1. clean β-Si3N4(0001) surface, surface Si atom (bonded to 3 N, and to C of the adsorbate; 0.2 Å below the adsorbate-free surface's top heavy atom) beside intact adsorbed InMe3, adsorbed at a surface density of 0.67 × 10¹⁴ per cm²: r2SCAN+rVV10 (remark: the surface is metastable, as it has a lower form; partly dissociated, with a bond stretched by over 18%; at best metastable, as a reacted form is lower) shortest Si-N bond distance 1.63 Å, longest Si–N bond length 1.84 Å, r(Si_surf–C_ads) 1.87 Å